DFT results

DD-r2SCANH with spin-orbit coupling predicts that Bi3Li3O10Si2 (Pc) has a smallest vertical gap relative to the band gap E_g, both from DD-r2SCANH of 0.10 eV.

DFT (r2SCAN) predicts that Sr4FeO6 (R-3c) has a volume of 14.5 A^3/atom.